{"formula": "NiAs2O4", "sg": "P42/mbc", "xc": "HSE06", "calculated E_g (direct) [eV]": 4.20}
{"formula": "Ag2GeTe2S", "sg": "Cmc2_1", "xc": "HSE06+D3", "calculated energy band gap [eV]": 0.85}
{"formula": "Ta2Mo2O11", "sg": "R-3m", "xc": "DD-RSH-CAM with spin-orbit coupling", "calculated energy band gap [eV]": 5.34}
{"formula": "HfV3O9", "sg": "Cc", "xc": "r²SCAN+U", "remark": "the magnetic order is undecided", "site magnetic moment (max.) [μ_B]": 0.58, "net magnetization [T]": 0.05, "energy gain of the FM state over the most stable alternative spin configuration [meV per magnetic atom]": 0.0}
{"formula": "zinc silicate-III", "sg": "Pnma", "xc": "HSE06", "remark": "without LO-TO splitting", "highest phonon wavenumber at q = 0 (without LO–TO splitting) [cm-1]": 1035}
{"formula": "baddeleyite-type tantalum oxynitride", "xc": "r2SCAN", "first peak position above the first inflection point [eV]": 2.1}
{"formula": "TbZnPO", "sg": "P4/nmm", "xc": "PBEsol, with HSE06's band energies", "percentage of n-type resistivity due to acoustic-phonon scattering, rounded to the nearest 5% [%]": 10, "electron transport relaxation time τ_e [fs]": 18, "electron mobility along the highest-mobility axis (full matrix elements) [cm² V⁻¹ s⁻¹]": 95, "magnitude of the Seebeck coefficient at an electron concentration of 10¹⁸ cm⁻³ in that model [μV K⁻¹]": 390, "conduction-band density-of-states mass from the HSE06 band structure [mₑ]": 0.52, "basal-plane electron mobility (tetragonal, trigonal or hexagonal crystal) [cm² V⁻¹ s⁻¹]": 95}
{"formula": "IrVO5", "sg": "C2/c", "xc": "HSE06", "calculated energy band gap [eV]": 1.25}